Calculated properties

DFT (PBE) predicts that PtAu (P4/mmm) has a N(E) within ~0.2 eV of E_F of 0.798 states/eV per atom and a ⟨v_F⟩ of 4.867 10⁵ m/s.

DFT (PBE) gives the (010) surface of IrPtGeSi (P21/m) (3.7 Å film) a N(E) within ~0.2 eV of E_F of 0.482 states/eV per atom.

DFT (PBEsol) gives a (1 1 0) slab of tetragonal Ta2Nb3CN4 (I4/mmm, no. 139) (6.6 Å film) a N(E) within ~0.2 eV of E_F of 0.592 states/eV per atom.

DFT (r2SCAN) predicts that a (0 1 0) slab of MnP-type PdSi (Pnma, no. 62) (6.9 Å film) has a N(E) within ~0.2 eV of E_F of 0.352 states/eV per atom.

BLYP gives a (11-20) slab of rhombohedral TiTaCN (R3m, no. 160) (7.7 Å film) a N(E) within ~0.2 eV of E_F of 0.444 states/eV per atom.

DFT (PBEsol) gives rhombohedral AuInSn (R-3m, no. 166) a N(E) within ~0.2 eV of E_F of 0.365 states/eV per atom.

DFT (PBE) gives a thin film exposing the (110) face of CoAl (about 10 Å thick, with Ti for the outermost Al) a N(E) within ~0.2 eV of E_F of 0.973 states/eV per atom.

DFT (PBE) predicts that a (0 1 0) slab of monoclinic BaN2 (C2/c, no. 15) (4.4 Å film) has a N(E) within ~0.2 eV of E_F of 0.558 states/eV per atom.

DFT (PBE) gives rhombohedral HfZrCN (R3m, no. 160) a N(E) within ~0.2 eV of E_F of 0.236 states/eV per atom and a ⟨v_F⟩ of 8.655 10⁵ m/s.

DFT (PBEsol) gives a (1 0 0) slab of tetragonal PtPdSi (I-4m2, no. 119) (10.2 Å film) a N(E) within ~0.2 eV of E_F of 0.366 states/eV per atom.

optB88-vdW gives a (11-20) slab of rhombohedral AgAl (R-3m, no. 166) (7.4 Å film) a N(E) within ~0.2 eV of E_F of 0.338 states/eV per atom.

LDA (VWN) gives a (010) film of TiSi (about 13 Å thick, with Zr for the outermost Ti) a N(E) within ~0.2 eV of E_F of 0.669 states/eV per atom.